Computed values

According to hybrid DFT (HSE06), triclinic C15H19ClN2Pd (P-1, No. 2) has a computed E_gap of 3.43 eV.
At the DFT (r2SCAN) level, ZrRu4Ga3 (R-3m) shows an orbital-resolved DOS at E_F for Zr 4d (eV⁻¹ per Zr atom) of 0.13, an orbital-resolved DOS at E_F for Ru 4d (eV⁻¹ per Ru atom) of 1.17, an orbital-resolved DOS at E_F for Ga 4s (eV⁻¹ per Ga atom) of 0.025 and an orbital-resolved DOS at E_F for Ga 4p (eV⁻¹ per Ga atom) of 0.16.